Computed values

HfO$_{2}$ on SiO$_{2}$ (both amorphous), Hf atom (bonded to 6 O at 1.92 to 2.58 Å; 2.2 Å from the defect's centre; 4.7 Å into the amorphous HfO2 from the interface) at an O vacancy (charge +2; 5.5 Å into the amorphous HfO2 from the interface) in a stack by HSE06 hybrid DFT (remark: one small model of the interface) -> IAO-derived net atomic charge q(Hf) in the ground state 1.55 e